* CH2NC(ads) → CH2(ads) + CN(ads) on NiSi2(111) with Si termination: rev-vdW-DF2 N-C bond length in the transition state (breaking bond) 2.18 angstrom, ν‡ (magnitude of the imaginary frequency, fixed slab) 326 cm^-1, net adsorbate charge at the transition state from Bader analysis -1.39 e, ΔZPE‡ (forward) -0.10 eV
* decomposition of adsorbed CH3CH(CH3)NC(CH3)NC(CH3)2O to adsorbed CH3CH(CH3)NC(CH3)N and adsorbed CH3C(CH3)O on the Cu(111) surface: rev-vdW-DF2 N-C bond length in the transition state (breaking bond) 2.08 angstrom, ν‡ (magnitude of the imaginary frequency, fixed slab) 277 cm^-1, net adsorbate charge at the transition state from Bader analysis -0.99 e, ΔZPE‡ (forward) -0.08 eV
* elementary step CH3N(C)CH2CH2N(C)CH2* → CH3N(C)CH2CH2NC* + CH2* on CoAl(110) with mixed Al/Co termination: rev-vdW-DF2 N-C bond length in the transition state (breaking bond) 2.00 angstrom, ν‡ (magnitude of the imaginary frequency, fixed slab) 514 cm^-1, net adsorbate charge at the transition state from Bader analysis -1.66 e, ΔZPE‡ (forward) -0.11 eV
* CHNCH* → HCN* + CH* on Si-terminated tetragonal MoSi2(112): rev-vdW-DF2 N-C bond length in the transition state (breaking bond) 2.22 angstrom, ν‡ (magnitude of the imaginary frequency, fixed slab) 257 cm^-1, net adsorbate charge at the transition state from Bader analysis -2.88 e, ΔZPE‡ (forward) -0.07 eV
* elementary step CHCNC* → CHC* + CN* on IrAl(110) with mixed Al/Ir termination: rev-vdW-DF2 N-C bond length in the transition state (breaking bond) 1.94 angstrom, ν‡ (magnitude of the imaginary frequency, fixed slab) 365 cm^-1, net adsorbate charge at the transition state from Bader analysis -1.28 e, ΔZPE‡ (forward) -0.05 eV
* the reaction CH3N(C)CH* → CH3NC* + CH* on Ru(0001): rev-vdW-DF2 N-C bond length in the transition state (breaking bond) 1.83 angstrom, ν‡ (magnitude of the imaginary frequency, fixed slab) 484 cm^-1, net adsorbate charge at the transition state from Bader analysis -0.81 e, ΔZPE‡ (forward) -0.09 eV
* decomposition of adsorbed CH2CNC to adsorbed CH2C and adsorbed CN on the Ir(111) surface: rev-vdW-DF2 N-C bond length in the transition state (breaking bond) 1.90 angstrom, ν‡ (magnitude of the imaginary frequency, fixed slab) 473 cm^-1, net adsorbate charge at the transition state from Bader analysis -0.71 e, ΔZPE‡ (forward) -0.07 eV
* decomposition of adsorbed CHNC to adsorbed CH and adsorbed CN on the Rh(111) surface: rev-vdW-DF2 N-C bond length in the transition state (breaking bond) 1.79 angstrom, ν‡ (magnitude of the imaginary frequency, fixed slab) 541 cm^-1, net adsorbate charge at the transition state from Bader analysis -0.65 e, ΔZPE‡ (forward) -0.07 eV